Calculated properties

Formula	System	Functional	Remark	Lower limit of the stable charge states [e]
monoclinic As₂Se₃	substitutional In impurity at the As site (In_As), occupying 4e with 3 Se neighbours at an average 2.42 Å	r2SCAN+rVV10 with HSE06 band edges	a further charge may be stable; a charge may not be stable; a lower state may be missing	-2
Si	Hf substitutional (Hf_Si)	DD-RSH-CAM	-	0.00